First-principles data

rutile-structured TiO2 with Ti-site co-substitution of 1 Al and 1 Ta per 8-f.u. supercell, lowest-energy arrangement considered, 0% biaxial epitaxial strain, (110) film, space group Cm, No. 8 by r2SCAN+rVV10 (remark: not checked against measurements; for one orientation of the dopants) -> O character of the VBM 0.98, titanium character of the conduction-band-edge states 0.87, oxygen character of the conduction-band-edge states 0.07, tantalum character of the conduction-band-edge states 0.06